{"formula": "A15 triniobium aluminide", "case": "Au atom occupying a Nb lattice site (Au_{Nb}), 1 in 24", "xc": "r²SCAN", "length of lattice vector a [Å]": 5.178, "mean dopant-site bond length (CN = 14) [Å]": 3.033, "change in average atomic volume [%]": -0.264}